Within r2SCAN-L, CuLa3GeS7 (P6_3, #173) is found to have a calculated max. energy gap near EF of 1.949 eV and a calculated E_LUMO − E_HOMO of 1.949 eV. When CuLa3GeS7 (P63) is measured, the band gap is 2.57 eV (hexagonal, approximate value).
Within DFT (PBEsol), Ca2PdPt5Al4 (Cmmm) (remark: doubtful) is found to have a DOS near EF (about ±0.4 eV) of 0.266 states/eV per atom.